Compound; Case; Functional; Remark; Adsorbed-product state energy with respect to the isolated reactants [eV]
a-HfO₂ (6.7 OH/nm²); "reaction HfCl4 → HfCl3* + Cl* at a full inhibitor layer of 1-hexyne (bound by BuCCH + OH* → C6H9* + H2O; 5.0 per nm²), less one molecule per cell,, cell footprint 1.19 nm²"; r2SCAN+rVV10; "not checked against measurements; one patch of a glass that a learned potential made"; -1.53